Calculated properties

WO₃(001) (monoclinic, initially bare) after O → S substitution at 2.8 nm⁻², simulation cell with a 1.08 nm² cross-section parallel to the surface by r²SCAN+rVV10 (remark: from a provisional projection) => mean S-W ICOHP for added S bonded to 1 W -8.48 eV, mean S-W bond order (ICOBI) for added S bonded to 1 W 2.00